First-principles data

Cl substituting for Al at the Σ5 (210)[001] symmetric tilt grain boundary in RuAl with the CsCl structure, one solute atom per 1.19 nm² | PBEsol (remark: not checked against measurements) | segregation energy from a substitutional site in bulk RuAl (negative if bound) (most stable site): -1.13 eV